Computed values

When hexagonal Ni2Sn3 (P63/mmc, #194) is calculated with DFT (PBEsol), the electronic DOS in a window of about ±0.4 eV centered on the Fermi energy is 0.348 states/eV per atom.
When the (100) facet of tetragonal Pt2NiZn (I4/mmm, #139) (9.7 Å thick) is calculated with PBEsol+DMFT, the calculated bandgap is 0.00 eV.
We ran PET-OMat-S (machine-learned potential) on the P_As defect in hexagonal Hf6MnAs2 (P-62m, #189) (on 1 of 6 sublattice sites) and found that its substitution energy E_sub is -0.41 eV.
We ran hybrid DFT (HSE06) on Be substituting for Bi in Bi2O2Te (I4/mmm) (1 in 10) and found that its substitution energy E_sub is -1.03 eV.
We ran hybrid DFT (HSE06) on the Pb_In defect in orthorhombic In2Ga2PAs3 (Amm2, #38) (on 1 of 8 sublattice sites) (remark: doubtful) and found that its substitution energy E_sub is 1.73 eV.
When the Vac_V^{0} defect (site 1 of 3) in tetragonal HfTa2V3C6 (P4mm, #99) (supercell of 48 atoms) is calculated with SG4, the electronic DOS in a window of about ±0.4 eV centered on the Fermi energy is 0.387 states/eV per atom.
We ran HSE12s on the (100) facet of monoclinic Au8In (C2/m, #12) (17.2 Å thick) and found that its calculated bandgap is 0.00 eV.
When the (110) facet of tetragonal Hf3Pd5 (P4/mmm, #123) (7.2 Å thick) is calculated with WC, the calculated bandgap is 0.00 eV.
When the (110) facet of orthorhombic Au2Ag3Cu2 (Cmmm, #65) (12.0 Å thick) is calculated with EAM (force field), the surface formation energy is 1.18 J/m².
When orthorhombic Cu4Hg2SnPbSe8 (Imm2, #44) is calculated with DFT (r2SCAN), the enthalpy of formation is -0.27 eV/atom.
We ran HISS on the (110) facet of tetragonal NiCuZnAl (P4mm, #99) (6.1 Å thick) (remark: doubtful: it includes the strain energy of another functional's geometry) and found that its surface formation energy is 1.54 J/m².
When the (100) surface of Ag7Al (I4/mmm) (4.0 Å film) is calculated with DFT (r2SCAN), the mean distance to the closest neighbouring atom is 2.747 Å, the film thickness t from the outermost nuclear positions is 2.677 Å and the minimum interatomic distance is 2.674 Å.